Calculated properties

We ran r2SCAN meta-GGA on the complex formed by a C vacancy and an As-on-Si substitution in 4H-SiC (ground-state configuration in each charge state) (remark: not checked against measurements) and found that its lowest eigenvalue of the elastic dipole tensor in charge state +1, with the Fermi level at the VBM (positive for lattice expansion) is -3.8 eV, its median eigenvalue of P$_{ij}$ for q = +1 and E$_F$ = E$_v$ (positive = lattice expansion) is -3.8 eV and its P$_1$ in the +1 charge state for E$_F$ = E$_v$ (elastic dipole principal values ordered P$_1$ ≥ P$_2$ ≥ P$_3$, positive for dilatation of the crystal) is 15.1 eV.
When the complex formed by a N vacancy and a Si-on-N antisite in β-Si$_3$N$_4$ (ground-state configuration in each charge state) is calculated with r2SCAN meta-GGA (remark: not checked against measurements), the P$_{min}$ (q = 0), lowest principal value of the elastic dipole tensor P$_{ij}$ (P > 0 for expansion) is -2.5 eV, the intermediate eigenvalue of the elastic dipole tensor in charge state 0 (positive for lattice expansion) is 22.2 eV and the elastic dipole tensor, max. principal value (q = 0, > 0 for expansion) is 37.5 eV.
When a Co-on-Ge substitution in rutile GeO$_2$ (ground-state configuration in each charge state) is calculated with r2SCAN meta-GGA (remark: the supercell may bias an open shell's anisotropy; not checked against measurements), the lowest eigenvalue of the elastic dipole tensor in charge state -2, with the Fermi level at the VBM (positive for lattice expansion) is 6.8 eV, the median eigenvalue of P$_{ij}$ for q = -2 and E$_F$ = E$_v$ (positive = lattice expansion) is 13.8 eV and the P$_1$ in the -2 charge state for E$_F$ = E$_v$ (elastic dipole principal values ordered P$_1$ ≥ P$_2$ ≥ P$_3$, positive for dilatation of the crystal) is 14.2 eV.
We ran RPBE on a Pd-on-Ti substitution in rock-salt TiN (remark: not checked against measurements) and found that its minimum principal component of the elastic dipole tensor (positive = expansive) is 8.2 eV, its median of the three elastic dipole tensor eigenvalues (positive when the crystal tends to expand) is 8.2 eV and its P$_1$ (elastic dipole principal values ordered P$_1$ ≥ P$_2$ ≥ P$_3$, positive for dilatation of the crystal) is 11.2 eV.
When the complex formed by Cu at an interstitial site and a N-on-O substitution in monoclinic HfO$_2$ (ground-state configuration in each charge state) is calculated with r2SCAN meta-GGA (remark: the supercell may bias an open shell's anisotropy; not checked against measurements), the lowest eigenvalue of the elastic dipole tensor in charge state +1, with the Fermi level at the VBM (positive for lattice expansion) is 2.4 eV, the median eigenvalue of P$_{ij}$ for q = +1 and E$_F$ = E$_v$ (positive = lattice expansion) is 9.4 eV and the P$_1$ in the +1 charge state for E$_F$ = E$_v$ (elastic dipole principal values ordered P$_1$ ≥ P$_2$ ≥ P$_3$, positive for dilatation of the crystal) is 15.0 eV.
When Mn at an interstitial site in diamond cubic Si (in the lowest-energy configuration along its migration path) is calculated with HSE06 hybrid DFT (remark: the same calculation in r2SCAN missed its lab check), the lowest eigenvalue of the elastic dipole tensor in charge state +1, with the Fermi level at the VBM (positive for lattice expansion) is 3.8 eV, the median eigenvalue of P$_{ij}$ for q = +1 and E$_F$ = E$_v$ (positive = lattice expansion) is 4.7 eV and the P$_1$ in the +1 charge state for E$_F$ = E$_v$ (elastic dipole principal values ordered P$_1$ ≥ P$_2$ ≥ P$_3$, positive for dilatation of the crystal) is 4.7 eV.
We ran HSE06 hybrid DFT on the complex formed by a N-on-O substitution and a Ga-on-Zn antisite in monoclinic InGaZnO$_4$ (P2/m, No. 10) (chemically ordered cations, lowest-energy relaxed structure in each charge state) (remark: the supercell may bias an open shell's anisotropy; not checked against measurements) and found that its lowest eigenvalue of the elastic dipole tensor in charge state +1, with the Fermi level at the VBM (positive for lattice expansion) is -1.2 eV, its median eigenvalue of P$_{ij}$ for q = +1 and E$_F$ = E$_v$ (positive = lattice expansion) is -0.4 eV and its P$_1$ in the +1 charge state for E$_F$ = E$_v$ (elastic dipole principal values ordered P$_1$ ≥ P$_2$ ≥ P$_3$, positive for dilatation of the crystal) is 6.6 eV.
We ran DD-r²SCAN on the complex formed by a F-on-O substitution and a C-on-O substitution in β-Ga$_2$O$_3$ (C2/m, No. 12) (ground-state configuration in each charge state) (remark: not checked against measurements) and found that its lowest eigenvalue of the elastic dipole tensor in charge state +1, with the Fermi level at the VBM (positive for lattice expansion) is -2.6 eV, its median eigenvalue of P$_{ij}$ for q = +1 and E$_F$ = E$_v$ (positive = lattice expansion) is 12.7 eV and its P$_1$ in the +1 charge state for E$_F$ = E$_v$ (elastic dipole principal values ordered P$_1$ ≥ P$_2$ ≥ P$_3$, positive for dilatation of the crystal) is 13.9 eV.
We ran HSE06 hybrid DFT on N on O's site next to interstitial Cu in α-Al2O3 (R-3c) (in its lowest form at each charge) (remark: not checked against measurements) and found that its P$_{min}$ (q = 0), lowest principal value of the elastic dipole tensor P$_{ij}$ (P > 0 for expansion) is 16.0 eV, its intermediate eigenvalue of the elastic dipole tensor in charge state 0 (positive for lattice expansion) is 17.9 eV and its elastic dipole tensor, max. principal value (q = 0, > 0 for expansion) is 25.8 eV.
When the complex formed by a N vacancy and an As-on-N substitution in wurtzite GaN (ground-state configuration in each charge state) is calculated with HSE06 hybrid DFT (remark: not checked against measurements), the P$_{min}$ (q = 0), lowest principal value of the elastic dipole tensor P$_{ij}$ (P > 0 for expansion) is 13.1 eV, the intermediate eigenvalue of the elastic dipole tensor in charge state 0 (positive for lattice expansion) is 14.8 eV and the elastic dipole tensor, max. principal value (q = 0, > 0 for expansion) is 27.3 eV.
We ran r2SCAN meta-GGA on F on O's site next to F on O's site in HfZrO4 (Pc) (an ordered alloy, in its lowest form at each charge) (remark: the pair may not be bound; not checked against measurements) and found that its lowest eigenvalue of the elastic dipole tensor in charge state +2, with the Fermi level at the VBM (positive for lattice expansion) is -3.3 eV, its median eigenvalue of P$_{ij}$ for q = +2 and E$_F$ = E$_v$ (positive = lattice expansion) is 3.3 eV and its P$_1$ in the +2 charge state for E$_F$ = E$_v$ (elastic dipole principal values ordered P$_1$ ≥ P$_2$ ≥ P$_3$, positive for dilatation of the crystal) is 5.1 eV.
We ran r2SCAN meta-GGA on the complex formed by H at an interstitial site and an O vacancy in α-BeO (ground-state configuration in each charge state) (remark: not checked against measurements) and found that its lowest eigenvalue of the elastic dipole tensor in charge state -3, with the Fermi level at the VBM (positive for lattice expansion) is 16.2 eV, its median eigenvalue of P$_{ij}$ for q = -3 and E$_F$ = E$_v$ (positive = lattice expansion) is 18.7 eV and its P$_1$ in the -3 charge state for E$_F$ = E$_v$ (elastic dipole principal values ordered P$_1$ ≥ P$_2$ ≥ P$_3$, positive for dilatation of the crystal) is 31.2 eV.
When Cu on Si's site in zinc-blende SiGe (F-43m) (an ordered alloy, in its lowest form at each charge) is calculated with r2SCAN meta-GGA (remark: the spin is unsure; not checked against measurements), the lowest eigenvalue of the elastic dipole tensor in charge state -1, with the Fermi level at the VBM (positive for lattice expansion) is -9.1 eV, the median eigenvalue of P$_{ij}$ for q = -1 and E$_F$ = E$_v$ (positive = lattice expansion) is 2.6 eV and the P$_1$ in the -1 charge state for E$_F$ = E$_v$ (elastic dipole principal values ordered P$_1$ ≥ P$_2$ ≥ P$_3$, positive for dilatation of the crystal) is 2.6 eV.
When a Mn-on-B substitution in zinc-blende BN (ground-state configuration in each charge state) is calculated with DD-r²SCAN (remark: the spin is unsure; not checked against measurements), the lowest eigenvalue of the elastic dipole tensor in charge state +1, with the Fermi level at the VBM (positive for lattice expansion) is 20.1 eV, the median eigenvalue of P$_{ij}$ for q = +1 and E$_F$ = E$_v$ (positive = lattice expansion) is 20.1 eV and the P$_1$ in the +1 charge state for E$_F$ = E$_v$ (elastic dipole principal values ordered P$_1$ ≥ P$_2$ ≥ P$_3$, positive for dilatation of the crystal) is 23.5 eV.
We ran r2SCAN meta-GGA on interstitial Al in wurtzite AlN (P6$_3$mc, No. 186) (ground-state configuration in each charge state) (remark: not checked against measurements) and found that its P$_{min}$ (q = 0), lowest principal value of the elastic dipole tensor P$_{ij}$ (P > 0 for expansion) is 12.8 eV, its intermediate eigenvalue of the elastic dipole tensor in charge state 0 (positive for lattice expansion) is 18.4 eV and its elastic dipole tensor, max. principal value (q = 0, > 0 for expansion) is 42.6 eV.
When the complex formed by H at an interstitial site and a Si-on-In substitution in CuAu-I ordered In$_{0.5}$Ga$_{0.5}$As (ordered alloy, lowest-energy configuration for each charge state) is calculated with r2SCAN meta-GGA (remark: the pair may not be bound; not checked against measurements), the lowest eigenvalue of the elastic dipole tensor in charge state +2, with the Fermi level at the VBM (positive for lattice expansion) is -3.7 eV, the median eigenvalue of P$_{ij}$ for q = +2 and E$_F$ = E$_v$ (positive = lattice expansion) is 1.8 eV and the P$_1$ in the +2 charge state for E$_F$ = E$_v$ (elastic dipole principal values ordered P$_1$ ≥ P$_2$ ≥ P$_3$, positive for dilatation of the crystal) is 5.9 eV.